Computed values

Compound; Space group; Case; Method; Remark; Result; experimental value
SrHfO3; Imma; -; GGA-PBE; -; "lattice parameter a 5.824 Å; b lattice parameter 8.183 Å; unit cell dimension c 5.834 Å"; -
FeRu; Fd-3m; (001) slab, 3.7 Å slab; r²SCAN+rVV10; "not the ground state; doubtful: it includes the strain energy of another functional's geometry"; surface energy 2.9 J/m²; -
Sc5InN6; Cmmm; -; DFT-LDA; -; "theoretical largest Eg near the Fermi energy 0.297 eV; theoretical highest occupied to lowest unoccupied eigenvalue gap 0.297 eV"; -
TiPtSi2; Pmc2_1; (010) slab, 13.3 Å slab; GGA-PBE; -; density of states within about 0.2 eV of the Fermi energy 0.512 states/eV per atom; -
MgCuP; Pnma; cadmium-for-copper substitution, substituted fraction x = 1/8; revPBE; doubtful: it includes the strain energy of another functional's geometry; substitution energy E_sub 1.8 eV; -
columbite-type SnO2; -; -; DFT-LDA; -; ΔHf -1.9 eV atom⁻¹; SnO2 (tetragonal, P42/mnm): formation enthalpy -581 kJ/mol, or -2.01 eV/atom (293 K)
Ru; Fm-3m; (111) surface, 17.6 Å film; r²SCAN; -; density of states within about 0.2 eV of the Fermi energy 1.186 states/eV per atom; -
AgCuAu3Sn3; Pm; -; vdW-DF-cx; -; density of states within about 0.4 eV of the Fermi energy 0.402 states/eV per atom; -
MgAg2La; -; slab model of the (110) surface, thickness ≈ 10 Å, indices referred to the ordered cell, Ca substituted for the outermost La; RPBE; -; density of states within about 0.2 eV of the Fermi energy 0.620 states/eV per atom; -
Al6SiGe; P-6m2; -; GGA-PBE; -; "lattice parameter a 5.687 Å; unit cell dimension c 4.771 Å"; -
CuPt-ordered In2PAs; R3m; lead-for-indium substitution (next to 1 As and 3 P), substituted fraction x = 1/14; PBE0; doubtful; net μ_spin per cell 1 μB; -
Mo2WFe3Ge2; Pmm2; -; GGA-PBEsol; -; net spin moment 0.7 μ_B/atom; -
Ti2GaAl; Pmmm; -; vdW-DF-cx; doubtful: it includes the strain energy of another functional's geometry; ΔHf -0.5 eV atom⁻¹; -
InGaNSb; R3m; (11-20) slab, 7.8 Å slab; GGA-PBE; -; ionization potential (IP) 4.3 eV; -
Mg2ZnPd; Fm-3m; (110) slab, 11.4 Å slab; MACE-MPA-0 (machine-learned potential); -; surface energy 0.9 J/m²; -
In2Mn2O7; Fd-3m; neutral oxygen monovacancy (2-fold site), 44-atom simulation cell, with respect to the elemental phases; GGA-PBE; -; formation energy 2.6 eV; -